Calculated properties

1. double perovskite Sr$_{2}$CoNbO$_{6}$ (Fm-3m): r2SCAN+U mean longitudinal polar phonon 73 meV
2. InTa$_{7}$O$_{19}$ (P-6c2): r2SCAN mean longitudinal polar phonon 77 meV
3. MgSb$_{4}$Te$_{7}$ (P-3m1): r2SCAN+rVV10 and r2SCAN mean longitudinal polar phonon 17 meV
4. MgZnCo$_{4}$S$_{8}$ (F-43m): r2SCAN mean longitudinal polar phonon 32 meV
5. BaSnS$_{2}$ (Pm): r2SCAN+rVV10 and r2SCAN mean longitudinal polar phonon 29 meV
6. PtAs2 (Pa-3): r2SCAN mean longitudinal polar phonon 26 meV
7. TiNb(PO4)3 (R3c): r2SCAN mean longitudinal polar phonon 95 meV
8. PdGeS3 (C2/m): r2SCAN+rVV10 and r2SCAN mean longitudinal polar phonon 41 meV